Computed values

monoclinic Pd8Ga2Ge (No. 12) by r²SCAN -> germanium 4s occupation number per atom 1.4, mean energy of the filled germanium 4s states measured from the Fermi level -9.50 eV, germanium 4p occupation number per atom 2.6, mean energy of the filled germanium 4p states measured from the Fermi level -4.16 eV
monoclinic YAuSnTe3 (No. 11) by r2SCAN+rVV10 -> yttrium 4d occupation number per atom 2.0, gold 5d occupation number per atom 9.7, Au 5d-band center vs. VBM (occupied states) -4.26 eV, tin 5s occupation number per atom 1.9, Sn 5s-band center vs. VBM (occupied states) -6.16 eV, tin 5p occupation number per atom 1.8
tetragonal Rb2AuBr5 (No. 107) by r2SCAN+rVV10 -> rubidium 4p occupation number per atom 6.0, Rb 4p-band center vs. VBM (occupied states) -10.02 eV, gold 5d occupation number per atom 9.3, Au 5d-band center vs. VBM (occupied states) -3.90 eV, bromine 4p occupation number per atom 5.4, Br 4p-band center vs. VBM (occupied states) -2.02 eV
triclinic ZnVO3 (No. 2) by r2SCAN+U -> zinc 3d occupation number per atom 9.9, Zn 3d-band center vs. VBM (occupied states) -6.07 eV, vanadium 3d occupation number per atom 3.0, V 3d-band center vs. VBM (occupied states) -3.69 eV, oxygen 2p occupation number per atom 5.0, O 2p-band center vs. VBM (occupied states) -4.18 eV
V3NiPt4 (Pmmm) by r²SCAN -> vanadium 3d occupation number per atom 3.8, mean energy of the filled vanadium 3d states measured from the Fermi level -2.15 eV, nickel 3d occupation number per atom 8.8, mean energy of the filled nickel 3d states measured from the Fermi level -1.80 eV, platinum 5d occupation number per atom 8.9, mean energy of the filled platinum 5d states measured from the Fermi level -4.29 eV
rhombohedral Y2Pd15Ag2 (No. 166) by r²SCAN -> yttrium 4d occupation number per atom 1.7, mean energy of the filled yttrium 4d states measured from the Fermi level -2.63 eV, palladium 4d occupation number per atom 9.3, mean energy of the filled palladium 4d states measured from the Fermi level -2.61 eV, silver 4d occupation number per atom 9.8, mean energy of the filled silver 4d states measured from the Fermi level -4.35 eV
monoclinic C8H6O2 (No. 14) by r2SCAN+rVV10 -> carbon 2p occupation number per atom 2.7, C 2p-band center vs. VBM (occupied states) -4.84 eV, hydrogen 1s occupation number per atom 0.7, H 1s-band center vs. VBM (occupied states) -5.73 eV, oxygen 2p occupation number per atom 4.6, O 2p-band center vs. VBM (occupied states) -3.26 eV
BiIrO4 (P21/c) by r²SCAN -> bismuth 6s occupation number per atom 1.7, mean energy of the filled bismuth 6s states measured from the Fermi level -9.13 eV, bismuth 6p occupation number per atom 1.2, mean energy of the filled bismuth 6p states measured from the Fermi level -4.99 eV, iridium 5d occupation number per atom 6.5, mean energy of the filled iridium 5d states measured from the Fermi level -4.15 eV